{"formula": "a single W adatom on Ru(0001)", "xc": "r²SCAN+rVV10", "nearest Ru neighbor distance in the transition-state geometry of the most favorable hop [Å]": 2.26, "vertical distance above the clean surface's outermost atom at the saddle of the minimum-barrier hop [Å]": 1.71, "Bader charge at the saddle point of the lowest-barrier hop [e]": 0.47, "adatom local spin magnetic moment, magnitude, by Hirshfeld analysis at the saddle of the minimum-barrier hop [μ_B]": 0.00}